Calculated properties

formula & system & functional & remark & result \\
\hline
HF(ads) on dehydrated amorphous SiO2, 1.4 free OH per 100 Å², strained Si exposed & not dissociated, surface concentration 0.69E14 cm-2 & r²SCAN+rVV10 & one small patch, and a learned potential made the glass; the surface is metastable, as it has a lower form & shortest F-H···O hydrogen bond length, from adsorbate H to acceptor O 1.62 Å; largest adsorption-induced change in F-H bond length 0.038 Å \\
NH2 on F- and NH-terminated β-Si3N4(0001) (6.0 and 6.0 per nm², respectively) & not dissociated, surface concentration 0.67E14 cm-2 & r²SCAN+rVV10 & - & shortest donor-H-to-acceptor distance in N-H···N hydrogen bonds from the surface 2.33 Å; largest adsorption-induced change in N-H bond length 0.000 Å \\
MeNH2 adsorbed on hydroxylated α-Al2O3(0001), with 15.3 bridging OH per nm² & coverage 0.73 per nm², intact & r²SCAN+rVV10 & - & O-H(surf)···N hydrogen bond length (shortest, H···N) 1.92 Å; largest adsorption-induced change in N-H bond length 0.009 Å; largest adsorption-induced change in C-N bond length 0.001 Å; largest adsorption-induced change in C-H bond length 0.001 Å \\
HfCp2Cl2 adsorbed on Si(100)-(2×1), with one OH and one H on each dimer, and every OH on the same side of the row & not dissociated, surface concentration 0.85E14 cm-2 & r²SCAN+rVV10 & - & O-H(surf)···Cl hydrogen bond length (shortest, H···Cl) 2.18 Å; largest adsorption-induced change in Hf-Cl bond length 0.064 Å; largest adsorption-induced change in Hf-C bond length -0.014 Å \\